Computed values

Co1 O16 Zr7 (space group P1) by r2SCAN -> largest atom-resolved magnetic moment 0.75 μ_B, μ_0M_s 0.04 T
Al1 N2 Zr4 (space group P6$_3$/mmc), neutral vacant N site (VN), N-rich by r2SCAN -> energy of formation 4.43 eV
Al2 C1 Nb3 (space group P4$_1$32), interstitial S (S$_\text{i}$) by r2SCAN -> Δμ$_{tot}$ of the cell upon incorporation of a single S atom 0.00 μ_B
Ge1 La2 Rh3 (space group R$\bar{3}$m) by r2SCAN -> formation energy -0.88 eV/atom
SrMn2F6 (space group P-31m), (2-1-12) surface by r2SCAN+U -> γ$_{surf}$ 0.52 J/m²
Hg1 Se4 Sn1 Tl2 (space group I$\bar{4}$2m) by HSE06 with spin-orbit coupling where it matters, averaged at 300 K, over all directions -> average effective mass of holes with the HSE06 hybrid functional 0.47 m₀
Y3ZnC3 (space group Pmma), (210) surface by r2SCAN+D4 -> γ$_{surf}$ 1.14 J/m²
tI32-BaGe$_3$ by r2SCAN+rVV10 -> elongation of the equilibrium crystal shape 1.24, particle flatness (Wulff model) 1, Wulff area fraction of the main facet family 36 %, ⟨γ⟩_Wulff 0.71 J/m², formation energy of a 5-nanometer particle -0.235 eV/atom, sphericity (Wulff construction) 0.97
Ca1 F6 Mn2 (space group P$\bar{3}$1m) by r2SCAN+rVV10 -> shear modulus G 27 GPa, modulus of elasticity in tension 73 GPa
Cu2 Pb1 S4 Si1 (space group P3$_2$21) by r2SCAN+rVV10 -> shear modulus G 29 GPa, modulus of elasticity in tension 75 GPa
Cu5 Sn2 Te7 (space group C2) by r2SCAN+rVV10 -> mass per unit volume 6.23 g/cm³, energy above the lowest-energy combination of other phases -21 meV per atom, atomization energy per atom 3.38 eV/atom, density of states at the Fermi energy 0.28 per eV per atom
SrAgSn3 (space group I4mm), (112) surface by the study of adsorption in HSE06+D4 (starting from r2SCAN+rVV10's structures) (remark: on one of two sides that nearly tie) -> COOH adsorption energy (HSE06+D4) -0.99 eV, HSE06-D4 relative adsorption energy ΔΔE_ads(COOH − HCOO) 1.00 eV
Pt1 Ru3 (space group P$\bar{6}$m2) by r2SCAN -> shear modulus G 148 GPa, modulus of elasticity in tension 384 GPa
Ti4AlC3 (space group P63/mmc) by r2SCAN -> calculated VBM–CBM gap 0.00 eV
Al2 Ba1 Se2 Te2 (space group Cccm) by r2SCAN -> calculated VBM–CBM gap 2.52 eV
Co16 Ge7 O32 V1 (space group P$\bar{4}$3m) by HSE06 -> formation energy -1.67 eV/atom
C16 Ta8 Zn1 Zr7 (space group P$\bar{1}$) by r2SCAN -> compression modulus 275 GPa
Co1 Ge8 Ni7($\bar{1}$11) (space group P$\bar{1}$) by r2SCAN -> non-dissociative N$_2$ adsorption energy with the r2SCAN functional -0.60 eV
As2 S2 Se1 (space group R$\bar{3}$m) by r2SCAN+D4 -> compression modulus 39 GPa
Cu16 Mg1 Ni47 (space group I4/mmm) by r2SCAN (remark: the magnetic order is undecided) -> net spin moment 0.40 μB/atom
Hg1 Mg1 S4 Zn2 (space group I$\bar{4}$2m) by r2SCAN -> electron DOS mass 0.21 m₀, density of states effective mass of holes m$_{dh}$ 2.03 m₀, smallest splitting between the lowest and next conduction bands near the conduction band minimum 1.79 eV, effective electron mass m$_n$* in the direction of lowest mass 0.22 m₀, maximum directional electron effective mass 0.23 m₀, energy of the lowest opposite-spin conduction state above the conduction band minimum 0.00 eV
WMoB (space group Fmmm), (101) surface by r2SCAN -> γ$_{surf}$ 3.41 J/m²
Cd2 Mg2 Se3 Te1 (space group C2) by r2SCAN+rVV10 -> mass per unit volume 4.61 g/cm³, energy above the lowest-energy combination of other phases 47 meV per atom, atomization energy per atom 3.10 eV/atom
Al1 Ni1 Sc1 (space group P$\bar{6}$2m) by r2SCAN -> mass per unit volume 4.60 g/cm³, energy above the lowest-energy combination of other phases 10 meV per atom, atomization energy per atom 4.73 eV/atom, density of states at the Fermi energy 0.78 per eV per atom
Ag5 La6 Pt1 (space group Cmmm) by r2SCAN -> formation energy -0.42 eV/atom
4H-SiC, interstitial Br (Br$_\text{i}$) by the study of a defect in DD-RSH-CAM (with r2SCAN's lattice and size correction) -> DD-RSH-CAM donor ionization energy 0.54 eV, DD-RSH-CAM acceptor transition level of the defect relative to the valence band maximum 2.82 eV, min(E$_T$ − E$_V$, E$_C$ − E$_T$) for the deepest defect level in DD-RSH-CAM 0.54 eV
B2 O6 Sr1 Zr1 (space group R$\bar{3}$) by HSE06 -> calculated minimum direct band gap 6.53 eV, mass per unit volume 4.01 g/cm³, energy above the lowest-energy combination of other phases -5 meV per atom
Be1 Cd3 Te4(110) (space group I$\bar{4}$2m) by r2SCAN+rVV10 -> semilocal IP 5.51 eV, electron affinity at the semilocal level 3.86 eV
Pu2C3-type Th$_2$C$_3$ by r2SCAN -> volume 15.7 Å^3/atom
Sr2MgTeO6 (space group C2/m) by r2SCAN -> mass per unit volume 5.65 g/cm³, energy above the lowest-energy combination of other phases -64 meV per atom, atomization energy per atom 5.01 eV/atom
C1 Nb1 V1 (space group P3m1) by r2SCAN -> formation energy -0.51 eV/atom
Ga24 In7 La1 O48 (space group Cm) by B3LYP -> mass per unit volume 5.64 g/cm³, energy above the lowest-energy combination of other phases 105 meV per atom